Formula & System & Theory & Remark & Result \\
\hline
bare (111) face of Cu₂O & surface Cu atom (bonded to H and O; 0.8 Å below the adsorbate-free surface's top heavy atom) beside reacted SiH3(NiPr2) (split into C6H16NSi (on Cu and O) and H (on Cu)), adsorption density 0.81 nm⁻² & PBEsol ΔSCF on r²SCAN+rVV10 geometries & its lab check passed, but had no case like this; another termination may be more stable; the surface is metastable, as it has a lower form; includes a rearrangement of the slab; its calibration, in a metal, may not carry over; other products may be lower; less sure for a transition metal in a compound & E_B(Cu 2p3/2) (adsorbate-free surface E_vac = 0, calibrated to one experimental line) 937.89 eV \\
bare Cu(100) slab & surface Cu atom (bonded to 8 Cu, and to Zr of the adsorbate; 0.3 Å below the adsorbate-free surface's top heavy atom) beside intact adsorbed ZrCl4, adsorption density 0.99 nm⁻² & PBEsol ΔSCF on r²SCAN+rVV10 geometries & its lab check passed, but had no case like this & Cu 2p3/2 core-level binding energy relative to E_F (calibrated against one experimental peak) 933.24 eV; copper 2p3/2 core-electron binding energy shift (ΔCEBE) from the same level in the substrate 0.43 eV \\